Calculated properties

We ran DFT (r2SCAN) on Pa3N4Se [P4/mmm] and found that its ε′(633 nm) is 12 and its imaginary permittivity ε″ at 633 nm is 1.1.
When Ni3 Y2 [#43] is calculated with DFT (r2SCAN), the ε′(633 nm) is -4.0 and the imaginary permittivity ε″ at 633 nm is 22.
When Ca2Ni3P4 [P-4m2] is calculated with DFT (r2SCAN), the ε′(633 nm) is 3.8 and the imaginary permittivity ε″ at 633 nm is 7.6.
We ran DFT (r2SCAN) on Ag1 Y1 Zr2 [#99] and found that its ε′(633 nm) is -9.2 and its imaginary permittivity ε″ at 633 nm is 20.
We ran DFT (r2SCAN) on Cr1 Mo1 W6 [#65] and found that its ε′(633 nm) is 3.6 and its imaginary permittivity ε″ at 633 nm is 25.
We ran DFT (r2SCAN) on P2 Pd7 Sc1 [#139] and found that its ε′(633 nm) is 3.1 and its imaginary permittivity ε″ at 633 nm is 28.
When As2 Ni4 Sr1 [#166] is calculated with DFT (r2SCAN), the ε′(633 nm) is -4.1 and the imaginary permittivity ε″ at 633 nm is 14.
We ran DFT (r2SCAN) on La2PdPt3Al4 [P-4m2] and found that its ε′(633 nm) is -7.2 and its imaginary permittivity ε″ at 633 nm is 12.
When Cu4 Ge2 Si2 Y3 [#71] is calculated with DFT (r2SCAN), the ε′(633 nm) is 6.5 and the imaginary permittivity ε″ at 633 nm is 19.
When Au1 Cd3 Mg2 Sc2 [#115] is calculated with DFT (r2SCAN), the ε′(633 nm) is -2.5 and the imaginary permittivity ε″ at 633 nm is 10.
We ran DFT (r2SCAN) on Ba1 Mg1 Sn3 [#119] and found that its ε′(633 nm) is -0.50 and its imaginary permittivity ε″ at 633 nm is 28.
We ran DFT (r2SCAN) on As1 Hf1 Sb1 [#129] and found that its ε′(633 nm) is 9.6 and its imaginary permittivity ε″ at 633 nm is 29.